Computed values

When hexagonal Y2O3 [P-3m1] (uniaxial strain ε = +1.5% along [1-100]) is calculated with DFT-PBEsol, the energy difference ΔE with respect to the unstrained lattice is 0.665 meV atom⁻¹ and the uniaxial stress σ (positive in tension) is 1.099 GPa.
We ran DFT (r2SCAN) on Pb4SSe2Te [P4/mmm] (-1% (001) biaxial strain) and found that its energy difference ΔE with respect to the unstrained lattice is 2.650 meV atom⁻¹ and its average in-plane normal stress (+ tensile, − compressive) is -1.444 GPa.